Calculated properties

When LiNaSc2Se4 (I-4) is calculated with PBEsol, the static k value is 8.

We ran r2SCAN+D3(BJ)-ATM on O4ScTa (C2/m) and found that its static k value is 16.

We ran r2SCAN on RbCsAuBi (Ama2) (remark: doubtful) and found that its static k value is 12.

We ran PBEsol on CsKNa2Te2 (P4mm) and found that its static k value is 10.

We ran PBEsol on HfLi2O3 (C2/m) and found that its static k value is 23.

We ran r2SCAN on K2O6OsSr (Fm-3m) (remark: doubtful) and found that its static k value is 18.

We ran r2SCAN on B2Ba2CdO6 (C2/m) and found that its static k value is 12.

When F2HNa (Pnnm) is calculated with r2SCAN+D3(BJ)-ATM, the static k value is 5.

When BeCl3Rb (Cmc2_1) (uniaxial [001] strain of +2.4%) is calculated with r2SCAN+D3(BJ), the static k value is 5.

We ran PBEsol on F2InLuO2 (Pc) and found that its static k value is 11.

When Ga2Li2Se3Te (C2) (-2% biaxial strain parallel to (010)) is calculated with r2SCAN, the static k value is 8.

We ran r2SCAN on AgBaNaSnTe4 (I-4) (remark: doubtful) and found that its static k value is 13.

When F6In2MgZn (Fm-3m) is calculated with GAM, the static k value is 51.

When O6PbSn2Sr (R3) (uniaxial [0001] strain of -0.8%) is calculated with r2SCAN, the static k value is 14.

We ran r2SCAN on Ge2PbTe3 (Cm) (-1% biaxial strain parallel to (001)) (remark: doubtful) and found that its static k value is 47.

We ran r2SCAN on ordered Cd0.5Mg0.5S (Pmn2_1) (uniaxial [001] strain of +1.2%) and found that its static k value is 8.